First-principles data

amorphous SiO2 with 4.1 OH per nm², reaction Ru(PhEt)(Et-chd) → Ru(PhEt)* + Et-chd (Ru(PhEt)(Et-chd) = (1-ethyl-1,4-cyclohexadiene)(ethylbenzene)ruthenium) at a full inhibitor layer of trimethoxy(propyl)silane (bound by Si(nPr)(OMe)3 + H* → SiC5H13O2* + CH4O; 2.8 per nm²), less one molecule per cell,, 1.45 nm² cell, gas at 10 Pa | transition-state theory on rev-vdW-DF2//r2SCAN+rVV10 (remark: not checked against measurements; no saddle was found; one patch of a glass that a learned potential made; the products lie above the transition state; the slab has a lower form; with estimated vibrations) | log10 of the net rate per site in s⁻¹ at 150 °C, for this reaction in the absence of competing ones -28.6 | log10 of the net rate per site in s⁻¹ at 250 °C, for this reaction in the absence of competing ones -22.4 | log10 of the net rate per site in s⁻¹ at 350 °C, for this reaction in the absence of competing ones -18.1